Calculated properties

chalcopyrite AgGaS2 (I-42d), +1.5% uniaxial strain along [001] by r2SCAN → energy relative to the unstrained cell 0.500 meV/atom, uniaxial stress, positive in tension 0.506 GPa
Fe1 Ga2 Te4 (P-42m), ε_[001] = -1.2%, uniaxial by PET-OMat-S (machine-learned potential) (remark: not the ground state) → energy relative to the unstrained cell 0.311 meV/atom, uniaxial stress, positive in tension -0.269 GPa
Al2BAs3 (P3m1), -0.5% uniaxial strain along [0001] by r2SCAN → energy relative to the unstrained cell 0.286 meV/atom, uniaxial stress, positive in tension -0.922 GPa
ordered AlP₀.₅Sb₀.₅ (Pmc2₁), ε_[001] = +1.2%, uniaxial by r²SCAN+D3(BJ)-ATM → energy relative to the unstrained cell 1.512 meV/atom, uniaxial stress, positive in tension 1.654 GPa
Mo1 Ta2 W4 (R-3m), ε_[0001] = +0.8%, uniaxial by EAM (force field) → energy relative to the unstrained cell 1.034 meV/atom, uniaxial stress, positive in tension 2.510 GPa
ordered Mg₀.₂Cd₀.₈O (I-4), ε_[001] = -1.5%, uniaxial by r²SCAN+D4 → energy relative to the unstrained cell 0.277 meV/atom, uniaxial stress, positive in tension -0.366 GPa
monoclinic As2Se3 (P21/c), +1.5% biaxial strain in the (010) plane by r²SCAN+D3(BJ) → energy relative to the unstrained cell 2.676 meV/atom, mean in-plane stress, positive in tension 1.056 GPa
Br4 Cd1 Cl2 Ir1 Rb1 (C2), biaxially strained by +3.6% in the (100) plane, cell otherwise fixed by r2SCAN → energy relative to the unstrained cell 8.937 meV/atom, mean in-plane stress, positive in tension 1.095 GPa
O4 Sb1 Sc1 (Cmmm), ε_[010] = +0.8%, uniaxial by PET-OMat-S+D3(BJ) (machine-learned potential) → energy relative to the unstrained cell 0.657 meV/atom, uniaxial stress, positive in tension 2.140 GPa
SrPtTeO6 (P312), -4.5% biaxial strain in the (0001) plane by PBEsol → energy relative to the unstrained cell 48.86 meV/atom, mean in-plane stress, positive in tension -12.46 GPa
Cu2ZnSiSe2Te2 (Fmm2), -1% uniaxial strain along [001] by PBEsol → energy relative to the unstrained cell 0.339 meV/atom, uniaxial stress, positive in tension -0.460 GPa
Pb2SeTe (P4/nmm), +0.8% biaxial strain in the (001) plane by SOGGA → energy relative to the unstrained cell 1.681 meV/atom, mean in-plane stress, positive in tension 1.099 GPa
B3 K1 S5 (P1), ε_[010] = +1.2%, uniaxial by r²SCAN+D3(BJ) → energy relative to the unstrained cell 1.204 meV/atom, uniaxial stress, positive in tension 1.599 GPa
ordered In₀.₅Al₀.₅P (P-4m2), (001) in-plane biaxial strain of +2% by vdW-DF2 → energy relative to the unstrained cell 5.703 meV/atom, mean in-plane stress, positive in tension 1.842 GPa
copper trifluoride (CuF₃) (P6₃22), (10-10) in-plane biaxial strain of -3% by PBEsol → energy relative to the unstrained cell 9.030 meV/atom, mean in-plane stress, positive in tension -4.512 GPa
As1 Bi3 Ga3 In1 (Amm2), (001) in-plane biaxial strain of +0.5% by r²SCAN+rVV10 → energy relative to the unstrained cell 0.281 meV/atom, mean in-plane stress, positive in tension 0.291 GPa
orthorhombic magnesium silicon nitride (Pna2₁), (001) in-plane biaxial strain of +0.8% by PET-OMAD-S (machine-learned potential) → energy relative to the unstrained cell 1.622 meV/atom, mean in-plane stress, positive in tension 2.994 GPa
Hg1 Se4 Si1 Tl2 (I-42m), (100) in-plane biaxial strain of +3% by PBEsol → energy relative to the unstrained cell 8.019 meV/atom, mean in-plane stress, positive in tension 1.579 GPa
ThCr2Si2-type SrCo₂Si₂, (001) in-plane biaxial strain of -0.5% by MACE-MPA-0 (machine-learned potential) → energy relative to the unstrained cell 0.305 meV/atom, mean in-plane stress, positive in tension -0.553 GPa
Cd1 Pb1 Se2 (R-3m), ε_[0001] = -1%, uniaxial by r2SCAN → energy relative to the unstrained cell 0.511 meV/atom, uniaxial stress, positive in tension -0.572 GPa
M'-lutetium orthotantalate (P2/c), (100) in-plane biaxial strain of +1.2% by PBEsol → energy relative to the unstrained cell 2.689 meV/atom, mean in-plane stress, positive in tension 2.927 GPa
Mg2ScPd3 (P4/mmm), +3% uniaxial strain along [110] by AM05 (remark: doubtful) → energy relative to the unstrained cell 3.980 meV/atom
ordered Ge₀.₅Si₀.₅C (P-4m2), biaxially strained by +2.4% in the (001) plane, cell otherwise fixed by GFN1-xTB (tight binding) → energy relative to the unstrained cell 17.12 meV/atom, mean in-plane stress, positive in tension 9.242 GPa
Ge1 Li2 S1 Se3 Sn1 (Cm), (100) in-plane biaxial strain of -1.6% by PBEsol → energy relative to the unstrained cell 2.712 meV/atom, mean in-plane stress, positive in tension -1.143 GPa
alpha-tungstia (P4/nmm), [001]–[110] shear strain: +1.5% by PBEsol → energy relative to the unstrained cell 0.580 meV/atom, shear stress 0.892 GPa
As1 Ga1 In2 P2 (I-4m2), biaxially strained by +3% in the (001) plane, cell otherwise fixed by BEEF-vdW → energy relative to the unstrained cell 16.66 meV/atom, mean in-plane stress, positive in tension 3.271 GPa
Cd2Sc3InO8 (R-3m), -3.6% biaxial strain in the (0001) plane, other dimensions held by r2SCAN → energy relative to the unstrained cell 40.85 meV/atom, mean in-plane stress, positive in tension -14.76 GPa
Al2 O6 Sn1 Zn1 (P-3m1), (0001) in-plane biaxial strain of +2.4% by vdW-DF2 → energy relative to the unstrained cell 12.18 meV/atom, mean in-plane stress, positive in tension 6.354 GPa
Ag1 Au1 N4 Te2 (P-1), uniaxial strain ∥ [010]: +1.5%, transverse dimensions constant by HSE06+D3 → energy relative to the unstrained cell 0.085 meV/atom, uniaxial stress, positive in tension 0.201 GPa
As2 Au1 Cs4 Cu1 (C2/m), uniaxial strain ∥ [100]: +1.5%, transverse dimensions constant by r²SCAN+rVV10 → energy relative to the unstrained cell 0.842 meV/atom, uniaxial stress, positive in tension 0.512 GPa
Ba2 O9 Sr1 W2 (R-3m), [1-100]–[0001] shear strain: +2.25% by PBEsol → energy relative to the unstrained cell 1.193 meV/atom, shear stress 1.268 GPa
3R-silver indium oxide, (11-20) in-plane biaxial strain of +0.8% by r²SCAN-L → energy relative to the unstrained cell 1.472 meV/atom, mean in-plane stress, positive in tension 1.989 GPa